DFT (r2SCAN) gives orthorhombic ZrCuCsS₃ in Cmcm a bulk modulus of 44 GPa.
DFT (r2SCAN) predicts that tetragonal PdFeZr₂ in P4/mmm has a bulk modulus of 131 GPa.
DFT (r2SCAN) gives monoclinic Al₄Rh₂La₃ in C2/m a bulk modulus of 72 GPa.
r2SCAN+rVV10 predicts that trigonal HfCaCl₆ in P3̄1c has a bulk modulus of 14 GPa.